DFT results

C₁₆H₁₃Cl (space group P1̄) by r2SCAN+rVV10 => electron effective mass 3.90 m_e
ReRb₂Br₅Cl (space group I4mm) by r2SCAN+rVV10 => electrons per atom (filled shells, Rb 4p) 6.0, band centre from the valence band top (filled shells, Rb 4p) -9.93 eV, electrons per atom (filled shells, Re 5d) 5.1, band centre from the valence band top (filled shells, Re 5d) -2.89 eV, electrons per atom (filled shells, Br 4p) 5.4, band centre from the valence band top (filled shells, Br 4p) -2.29 eV
In₂Ag₉Ba (space group R3̄m) by r2SCAN meta-GGA => volume 21.1 Å³/atom
Al₃AuNi₂ (space group P4/mmm) by r2SCAN meta-GGA => shear modulus 58.2 GPa, Young's modulus 156 GPa, Poisson ratio 0.34, density 8.31 g/cm³, hydrostatic bulk modulus 163 GPa, universal anisotropy index 1.8